With revTPSS, we obtain for the zinc blende indium phosphide (110) surface (8.4 Å thick film) (remark: doubtful: it includes the strain energy of another functional's geometry) a surface energy of 0.57 J m-2. When it is measured, the surface energy is 0.86 J/m² (single crystal, (110) face, indentation bend fracture). With r2SCAN meta-GGA, we obtain for the (010) surface of Ni2AuAg in C2/m (8.3 Å film) (remark: doubtful) a work function Φ of 4.42 eV. Calculations on C substituting for N in willemite-II Si3N4 in I-43d (1 in 16) with PBE+D3 yield a total spin magnetic moment of the cell of 0.999 Bohr magnetons and a maximum local spin moment of 0.345 Bohr magnetons. With SCAN, we obtain for CSi2 in P-3m1 an average DOS within approximately ±0.4 eV of the Fermi level of 0.202 states/eV per atom. With r2SCAN meta-GGA, we obtain for the neutral titanium vacancy in TiGa₃ in Pm3̄m (32-site supercell) an average DOS within approximately ±0.4 eV of the Fermi level of 0.417 states/eV per atom. Calculations on Se substituting for Cl in CdCl2-type NiCl2 in R-3m (under -4.5% of biaxial strain in the (0001) plane, 7.14% Se) with PBE+D3(BJ) yield a lattice constant a of 3.293 Å, a c-axis lattice parameter of 17.52 Å, a mean distance between the dopant and its 3 nearest neighbours of 2.360 Å and a relative change in volume per atom of -0.496 %. Calculations on the PdNi₅ (001) surface in P2/m (6.1 Å thick film) with DFT (PBEsol) yield a mean distance to the closest neighbouring atom of 2.467 Å, a distance between the top and bottom atomic planes of the slab of 4.147 Å and a shortest nearest-neighbor distance of 2.455 Å. Calculations on the (001) surface of CaMgSi in Pnma (16.5 Å film) with DFT (PBEsol) yield a surface energy of 0.96 J m-2.